Simulation summary

FrAcSiS4 (P212121) by HSEsol -> computed bandgap energy 4.05 eV
La2Mn7O10 (I-4m2) by r²SCAN+U -> ΔE_f -2.41 eV atom⁻¹
CrLa₂O₂Br₄ (No. 2) by r²SCAN+U -> calculated density 5.12 g cm⁻³, decomposition energy (negative if stable) 52 meV atom⁻¹
WCrI₆ (No. 146) by r²SCAN+rVV10 -> highest hole effective mass in any crystal direction 2.24 m₀, DOS effective mass m_d* for holes 2.95 m₀, energy separation to the next band at the valence band maximum 0.43 eV, smallest energy separation to the next band among states near the valence band maximum 0.08 eV
Mn₃Se₂S (No. 63) by PBE, unrelaxed -> average altermagnetic spin splitting (PBE) 0.216 eV, maximum altermagnetic spin splitting (PBE) 0.85 eV, highest magnetic moment on any atomic site at the PBE level 4.04 μB
BeIrSi (No. 62) by r²SCAN -> calculated density 10.60 g cm⁻³, cohesive energy (E_coh) 5.78 eV atom⁻¹, D(E_F) 0.159 per eV per atom
Rb2NiPdF6 (P4/mmm) by r²SCAN+U -> atomic volume 14.7 Å3/atom
Ba2CuReO6 (C2/c), no spin by r²SCAN -> ΔE_f -2.25 eV atom⁻¹
Ni₂MgCu₂O₅ (No. 12) by r²SCAN -> calculated density 6.08 g cm⁻³, cohesive energy (E_coh) 4.63 eV atom⁻¹
TiOBr (No. 59) by r²SCAN+rVV10 -> total magnetic moment per atom 0.00 μB/atom
V₃La₂Na₂O₁₀ (No. 139) by r²SCAN+U -> maximum local magnetic moment 0.74 μB, magnetic polarization J 0.00 T, energy by which FM order is favored over the best competing order -55 meV per magnetic atom
IrSi₃BP₄ (No. 1) by GGA-PBE -> ΔE_f -0.34 eV atom⁻¹